| compound | method | remark | calculated electronic band gap of the insulating layer [eV] |
|---|---|---|---|
| amorphous Ca0.7Si0.3O1.3/GaN | dielectric-dependent PBE0 | a learned potential made the glass | 6.336 |
| amorphous AlLaO3 on GaN | dielectric-dependent PBE0 | a learned potential made the glass | 6.150 |
| amorphous Al2Hf2O7/Ge | dielectric-dependent PBE0 | a learned potential made the glass; this method failed its lab check | 6.642 |
| amorphous Y0.5Zr0.5O1.27N0.32/4H-SiC | dielectric-dependent PBE0 | a learned potential made the glass | 4.502 |
| amorphous Mg0.9La0.1O0.64N0.27/Si | dielectric-dependent PBE0 | a learned potential made the glass; this method failed its lab check | 3.197 |
| amorphous Ge0.6B0.4O1.8/GaN | dielectric-dependent PBE0 | a learned potential made the glass | 7.848 |
| amorphous Zr0.7Y0.3O1.85/Si | dielectric-dependent PBE0 | a learned potential made the glass; this method failed its lab check | 5.778 |
| amorphous Nb0.9Sc0.1O2.4/4H-SiC | dielectric-dependent PBE0 | a learned potential made the glass | 5.427 |
| amorphous YO1.29N0.14/4H-SiC | dielectric-dependent PBE0 | a learned potential made the glass | 4.306 |
| amorphous Al0.7La0.3O1.5/4H-SiC | dielectric-dependent PBE0 | a learned potential made the glass | 6.485 |
| amorphous Dy0.6Hf0.4O1.7/SiGe3 | dielectric-dependent PBE0 | a learned potential made the glass; this method failed its lab check; 4f levels left out | 6.062 |
| amorphous MgTiO3/GaN | dielectric-dependent PBE0 | a learned potential made the glass | 5.235 |
| amorphous BScO3/GaN | dielectric-dependent PBE0 | a learned potential made the glass | 7.489 |
| amorphous Y2O3/In2AsP | dielectric-dependent PBE0 | a learned potential made the glass; this method failed its lab check | 5.463 |
| amorphous Be0.6Nb0.4O1.6 on GaN | dielectric-dependent PBE0 | a learned potential made the glass | 5.888 |
| amorphous Dy0.7Al0.3O1.5 on 4H-SiC | dielectric-dependent PBE0 | a learned potential made the glass; 4f levels left out | 6.028 |
| amorphous Tb0.6Si0.4O1.7/GaN | dielectric-dependent PBE0 | a learned potential made the glass; 4f levels left out | 6.615 |
| amorphous Mg0.9Hf0.1O0.8N0.2 on 4H-SiC | dielectric-dependent PBE0 | a learned potential made the glass | 4.250 |
| amorphous Sr0.6Hf0.4O1.4 on 4H-SiC | dielectric-dependent PBE0 | a learned potential made the glass | 5.570 |
| amorphous Tm0.9La0.1O1.5/Ga2AsSb | dielectric-dependent PBE0 | a learned potential made the glass; this method failed its lab check; 4f levels left out | 5.623 |
| amorphous InLaO3 on 4H-SiC | dielectric-dependent PBE0 | a learned potential made the glass | 3.831 |
| amorphous La0.5Ta0.5O1.22N0.52/GaN | dielectric-dependent PBE0 | a learned potential made the glass | 4.249 |
| amorphous Hf0.9Ti0.1O2 on monolayer WSe2 | dielectric-dependent PBE0 | a learned potential made the glass; this method failed its lab check | 5.825 |
| amorphous SixTi1−xO2 (x = 0.7)/SiGe3 | dielectric-dependent PBE0 | a learned potential made the glass; this method failed its lab check | 7.212 |